First-principles data

P-62m Pd2Si(10-10) on Fm-3m SrS(100) / r2SCAN+rVV10 with HSE06 band edges (remark: this method failed a lab check: a barrier's change between two metals on one substrate) / electron injection barrier: 1.09 eV / hole injection barrier: 2.33 eV
Pb/ZnTe(110) contact / r2SCAN with HSE06 band edges (remark: this method failed a lab check: a barrier's change between two contacts on one III–V crystal; this method failed a lab check: a barrier's change between two nitrides or other such compounds on Si or Ge) / electron injection barrier: 1.18 eV / hole injection barrier: 0.776 eV